First-principles data

Al₂GaInN₄ [P4̄2m], uniaxial ε_[100] = +2%, ε⊥ = 0 by PBE => computed min. direct gap 1.628 eV
Ba2SrTi3O9 [Cmmm] by PBE (remark: doubtful: it includes the strain energy of another functional's geometry) => E$_{f}$ -3.09 eV atom⁻¹
gadolinium oxide Gd$_{2}$O$_{3}$ [P-4m2] by HSE06 => computed VBM–CBM gap 2.72 eV [measured: Gd2O3 (Ia-3): band gap 5.3 eV (approximate)]
HgZnSSe [R3m] by vdW-DF-cx => reciprocal of the direction-averaged inverse hole effective mass 0.104 m_e
magnesium chromium manganese oxide Mg$_{2}$CrMn$_{2}$O$_{8}$ [Pmn2$_{1}$] by PBE+U => atomic volume 10.6 Å³ per atom
Li$_{2}$NiOF$_{2}$ [P4/nmm] by r2SCAN => total magnetic moment per atom 0.00 μB/atom
Co2Ag3Cu [P2/m] by EAM (force field) => modulus of rigidity (Hill average) 24.59 GPa, VRH-averaged elastic modulus E 69.53 GPa, ν$_{VRH}$ 0.414, longitudinal acoustic velocity (polycrystalline average) 4.163 km s⁻¹, polycrystalline shear wave velocity 1.596 km s⁻¹, elastic-constant Debye temperature T$_{D}$ 221.1 K
NaCdCrF6 [P-31c] by r2SCAN => total magnetic moment per atom 0.33 μB/atom
GeSi$_{4}$C$_{5}$ [P3m1], lattice parameters set to SnSi$_{4}$C$_{5}$ values by HSE06@PBE => computed min. direct gap 3.876 eV
ZrSi3 [I4/mmm] by PBE => average DOS within approximately ±0.2 eV of the Fermi level 0.495 states/eV per atom
Mg$_{2}$SnGeO$_{6}$ [R3], at p = 8 GPa by PBEsol => lowest Γ-point phonon frequency excluding acoustic modes (imaginary reported as negative) 176.3 cm⁻¹
copper gallium nitride Cu$_{3}$GaN [Pm-3m] by r2SCAN => cell length a 3.938 angstrom, theoretical density 7.460 g/cc, mean nearest-neighbour (NN) spacing 2.132 angstrom, minimum first-shell distance around N 1.969 angstrom, longest N bond length in the first coordination shell 1.969 angstrom